Calculated properties

| compound | space group | case | method | result |
|---|---|---|---|---|
| TiWS2Se2 | P-6m2 | in the unit cell of WNbS2Se2 | rVV10 | density of states within about 0.2 eV of the Fermi level 0.194 states/eV per atom |
| Ga2InN2As | P3m1 | +1.2% isotropic strain within the (10-10) plane | HISS | density of states within about 0.2 eV of the Fermi level 0.053 states/eV per atom; energy relative to the unstrained cell 3.673 meV/atom; mean in-plane stress, positive in tension 2.842 GPa |
| tantalum vanadium germanide TaVGe | Fmmm | in the unit cell of TaNbGe | r²SCAN | density of states within about 0.2 eV of the Fermi level 0.738 states/eV per atom; Drude plasma energy (mean over directions) 3.111 eV; resistivity times mean free path, ρλ (mean over directions) 17.52 10⁻¹⁶ Ω m² |
| Ir2CuAl intermetallic | Fm-3m | - | OFR2 | density of states within about 0.2 eV of the Fermi level 0.940 states/eV per atom; mean Fermi velocity 3.893 10⁵ m/s |
| tantalum copper germanide TaCuGe2 | P4/nmm | - | WC | density of states within about 0.2 eV of the Fermi level 0.259 states/eV per atom |
| Pt2CoAl3 intermetallic | P4/mmm | +0.75% uniaxial deformation along [110] | PBEsol | density of states within about 0.2 eV of the Fermi level 0.565 states/eV per atom; energy relative to the unstrained cell 0.515 meV/atom; uniaxial stress, positive in tension 1.217 GPa |
| zirconium titanium silicide ZrTiSi4 | Amm2 | - | LAK | density of states within about 0.2 eV of the Fermi level 0.212 states/eV per atom |
| W2Mo intermetallic | Cmmm | - | AM05 | density of states within about 0.2 eV of the Fermi level 0.497 states/eV per atom |
| magnesium aluminum nitride Mg3AlN3 | P4/mmm | - | r²SCAN | density of states within about 0.2 eV of the Fermi level 0.355 states/eV per atom |
| Nb6Cu3Ag intermetallic | Amm2 | -2.25% isotropic strain within the (010) plane | SG4 | density of states within about 0.2 eV of the Fermi level 0.592 states/eV per atom |
| titanium molybdenum carbide Ti2Mo2C3 | C2/m | +1.5% isotropic strain within the (001) plane | LDA | density of states within about 0.2 eV of the Fermi level 0.407 states/eV per atom |
| La5Ag intermetallic | P4/mmm | - | r²SCAN+rVV10 | density of states within about 0.2 eV of the Fermi level 1.288 states/eV per atom |
| titanium copper germanide TiCuGe | P-62m | - | PBEsol | density of states within about 0.2 eV of the Fermi level 0.815 states/eV per atom; shear modulus (Hill average) 82.10 GPa; Young's modulus (Hill average) 208.4 GPa; elastic constant C11 243.2 GPa; elastic constant C12 90.72 GPa; elastic constant C13 115.6 GPa |
| Ti2Ru intermetallic | P4/mmm | - | optB88-vdW | density of states within about 0.2 eV of the Fermi level 0.893 states/eV per atom |
| TiAl intermetallic | Pm-3m | in the unit cell of FeAl | r²SCAN | density of states within about 0.2 eV of the Fermi level 0.615 states/eV per atom; mean Fermi velocity 4.294 10⁵ m/s |
| NbHfSi2C4 | P3m1 | -1.5% isotropic strain within the (0001) plane | MS2 | density of states within about 0.2 eV of the Fermi level 0.381 states/eV per atom |
| Sc4SbTe4 | C2/m | - | LDA | density of states within about 0.2 eV of the Fermi level 0.367 states/eV per atom |
| ZrTa intermetallic | P4/nmm | in the unit cell of ZrMo | LDA | density of states within about 0.2 eV of the Fermi level 1.265 states/eV per atom; mean Fermi velocity 4.225 10⁵ m/s |
| titanium indium oxide Ti6In2O | P4/mmm | - | MS-B86bl | density of states within about 0.2 eV of the Fermi level 1.142 states/eV per atom |
| zirconium selenide Zr2Se | P-3m1 | - | WC | density of states within about 0.2 eV of the Fermi level 0.365 states/eV per atom; mean Fermi velocity 2.987 10⁵ m/s |
| B2 NiMn | Pm-3m | +3% uniaxial strain along [111] | r²SCAN-L | density of states within about 0.2 eV of the Fermi level 0.712 states/eV per atom; mean Fermi velocity 3.410 10⁵ m/s; spin polarisation near the Fermi level -54.76 %; largest spin moment on one atom 3.722 μB; energy relative to the unstrained cell 7.437 meV/atom; uniaxial stress, positive in tension 7.080 GPa |
| Ge2Si | Fm-3m | - | rev-vdW-DF2 | density of states within about 0.2 eV of the Fermi level 0.538 states/eV per atom; mean Fermi velocity 10.84 10⁵ m/s |
| LaFe2C2 | I4/mmm | - | MS1 | density of states within about 0.2 eV of the Fermi level 0.676 states/eV per atom |
| BaNi3 intermetallic | R-3m | -1% uniaxial deformation along [0001] | PBEsol | density of states within about 0.2 eV of the Fermi level 0.913 states/eV per atom; mean Fermi velocity 2.752 10⁵ m/s; energy relative to the unstrained cell 0.738 meV/atom; uniaxial stress, positive in tension -1.281 GPa |